At the HSE06 hybrid DFT level, a pair made of a C-on-O substitution and a Si-on-Ga substitution in β-gallia (charge 0, spin 1/2, on the Ga site with 4 O at a mean 1.84 Å and the O site with 3 Ga at a mean 1.87 Å, about C1 symmetry, nucleus: Ga with 1 C at 1.94 Å and 5 O at 1.98 to 2.20 Å, 1.94 Å from the atom with the most spin) (remark: the isotropic part lacks core polarization) shows a gallium-69 contact hyperfine constant of -198 MHz and a dipolar hyperfine coupling T(⁶⁹Ga) (A∥ = A_iso + 2T) of 4.83 MHz.

At the r2SCAN on HSE06 geometries level, a pair made of a F-on-N substitution and a Fe-on-Ga substitution in gallium(III) nitride (charge +2, spin 5/2, about Cs symmetry, nucleus: Ga with 4 N at 1.93 to 1.96 Å, 3.2 Å from the atom with the most spin, mean of 2 alike, the higher in isotropic coupling's size of 2 such) (remark: the isotropic part lacks core polarization; in a test radical the isotropic part was over 25% off the all-electron value) shows a gallium-69 contact hyperfine constant of 8.30 MHz and a dipolar hyperfine coupling T(⁶⁹Ga) (A∥ = A_iso + 2T) of 1.43 MHz.

According to DD-PBE0 on HSE06 geometries, a pair made of a Zn-on-Ga substitution and an As vacancy in gallium(III) arsenide (charge -1, spin 1/2, about Cs symmetry, nucleus: Ga with 4 As at 2.45 to 2.46 Å, 4.15 Å from the atom with the most spin) (remark: this charge is never the stable one; the isotropic part lacks core polarization) has a gallium-69 contact hyperfine constant of 127 MHz and a dipolar hyperfine coupling T(⁶⁹Ga) (A∥ = A_iso + 2T) of 5.26 MHz.

At the PBEsol on HSE06 geometries level, Ga on Mg's site next to Li on Mg's site in MgO in Fm-3m (charge +1, spin 1/2, about Cs symmetry, nucleus: Ga with 6 O at 1.99 to 2.06 Å, part of the defect, 3.61 Å from the atom with the most spin) (remark: HSE06, which gave the structure, may spread the hole too far; the isotropic part lacks core polarization) shows a gallium-69 contact hyperfine constant of -5.84 MHz and a dipolar hyperfine coupling T(⁶⁹Ga) (A∥ = A_iso + 2T) of 0.18 MHz.

According to r2SCAN on HSE06 geometries, a pair made of a Ga-on-In substitution and a N-on-O substitution in bixbyite indium sesquioxide (charge +3, spin 1, on the In site with 6 O at a mean 2.19 Å, about C1 symmetry, nucleus: Ga with 4 O at 1.89 to 1.97 Å and 1 N at 2.06 Å, part of the defect, 2.06 Å from the atom with the most spin) (remark: the ground state is unsure; the isotropic part lacks core polarization; in a test radical the isotropic part was over 25% off the all-electron value) has a gallium-69 contact hyperfine constant of 61.5 MHz and a dipolar hyperfine coupling T(⁶⁹Ga) (A∥ = A_iso + 2T) of 12.7 MHz.